{"formula": "N dangling bond backed by three Ga, with the N replaced by S, near the Al2O3/GaN(0001) interface", "case": "1.3 Å from the Al2O3/N-face GaN(000-1) interface (interface 2), on the GaN side", "xc": "HSE06", "remark": "one site in one model", "shortest bond length of the S atom, to Ga, charge state 0 [angstrom]": 2.247, "IAO charge on the sulfur atom (q = 0) [e]": -0.16}